Calculated properties

SnSi6C3 (space group Cm) (at p = 6 GPa) was studied in GFN1-xTB (tight binding), where its V/N equals 13.7 Å3/atom.

Within PBE, YbMg2SbBi (space group P3m1) (-1.5% uniaxial strain along [0001]) is found to have an a-axis lattice constant of 4.734 Å, a unit cell dimension c of 7.491 Å, a crystallographic density Dx of 6.309 g/cm³, an average nearest-neighbor distance of 2.974 Å, a shortest Mg nearest-neighbour distance of 2.890 Å and a largest Mg–ligand distance in the first coordination shell of 3.368 Å.

Within SevenNet-0 (machine-learned potential), Cs2Sr2BrCl5 (space group I4/mmm) (remark: without LO-TO splitting) is found to have a highest Γ-point phonon frequency of 242 cm^-1.

Within r2SCAN, Cd4STe2Se (space group Pmm2) is found to have an enthalpy of formation of -0.64 eV per atom.

Within PBE, Ca2VGeO6 (space group P4/mmm) is found to have a V/N of 11.1 Å3/atom.

Within PBEsol, Ge9Si7 (space group Pm) (+2.4% biaxial strain in the (100) plane, other dimensions held) (remark: doubtful) is found to have an E(ε) − E(0) of 14.63 meV atom⁻¹.

TaTe4 (space group P4/mcc) was studied in LAK (remark: doubtful: it includes the strain energy of another functional's geometry), where its enthalpy of formation equals -0.16 eV per atom.

In5BN6 (space group Cm) was studied in PBE, where its crystallographic density Dx equals 6.479 g/cm³, its average nearest-neighbor distance equals 1.973 Å, its a-axis lattice constant equals 12.73 Å, its b lattice parameter equals 3.487 Å, its unit cell dimension c equals 7.965 Å and its β angle of the conventional unit cell equals 104.1 °.

Within MACE-MPA-0+D3(BJ) (machine-learned potential), Pb3Si3N8 (space group P-6) is found to have a GH of 31.96 GPa, an E_Hill of 84.35 GPa, an elastic stiffness coefficient c11 of 113.7 GPa, an elastic stiffness coefficient c12 of 69.72 GPa, an elastic stiffness coefficient c13 of 33.63 GPa and an elastic stiffness coefficient c33 of 206.4 GPa.

InGaAl8As10 (space group Cm) was studied in HSE06@PBE, where its theoretical smallest direct gap equals 1.951 eV.

SnS2 (space group Pa-3) was studied in PBEsol, where its crystallographic density Dx equals 4.856 g/cm³, its average nearest-neighbor distance equals 2.578 Å, its a-axis lattice constant equals 6.301 Å and its average Sn-site bond length (6 nearest neighbors) equals 2.578 Å. In experiments on SnS2 (P-3m1), the density is 4.3 g/cm³.

Within LDA, Ta6CN2 (space group P312) (+2.4% uniaxial deformation along [0001]) is found to have a mean density of states in a window of roughly ±0.2 eV centred on EF of 0.297 states/eV per atom, an E(ε) − E(0) of 9.167 meV atom⁻¹ and a uniaxial stress (tension positive) of 9.306 GPa.

Within PBE, YTi2Ga2Sb (space group P4mm) (at p = 2 GPa) is found to have an a-axis lattice constant of 4.085 Å, a unit cell dimension c of 7.342 Å, a crystallographic density Dx of 6.044 g/cm³, an average nearest-neighbor distance of 2.757 Å and an average Y-site bond length (5 nearest neighbors) of 3.003 Å.

Li2SrTaNbO7 (space group I4mm) (-3% uniaxial strain along [001]) was studied in PBEsol, where its E(ε) − E(0) equals 2.970 meV atom⁻¹ and its uniaxial stress (tension positive) equals -2.348 GPa.

Ag2Cu3AuSn2 (space group Pm) was studied in MACE-MPA-0 (machine-learned potential), where its GH equals 17.32 GPa and its E_Hill equals 48.59 GPa.

Within PET-OMAD-S (machine-learned potential), ordered Sn0.1Si0.9 (space group Imm2) is found to have a softest optical mode frequency at q = 0 (negative if unstable) of 65.34 cm^-1.